Computed values

The (100) surface of Mn2WGa in Fm-3m was studied in r2SCAN, where its surface formation energy equals 2.02 J m⁻². Within r2SCAN, the (112) surface of BeMoO4 in I-4 is found to have a surface formation energy of 0.35 J m⁻². The (201) surface of TaMnAl in Cmcm was studied in r2SCAN, where its surface formation energy equals 2.42 J m⁻². A (010) slab of TlInO₂(OH)₂ in Pm was studied in r²SCAN+rVV10, where its surface formation energy equals 1.19 J m⁻². The (20-23) surface of MoRe3C2 in P-6m2 was studied in r2SCAN, where its surface formation energy equals 3.72 J m⁻². The (310) surface of Ag3CuTeS in I41md was studied in r²SCAN+rVV10 (remark: perhaps lowered by a distortion), where its surface formation energy equals 0.46 J m⁻². Within r2SCAN, a (101̄0) slab of AlO(NO₃) in P6₁ is found to have a surface formation energy of 0.45 J m⁻². Within r2SCAN, the (211) surface of CoCuGa2 in Fm-3m is found to have a surface formation energy of 1.19 J m⁻².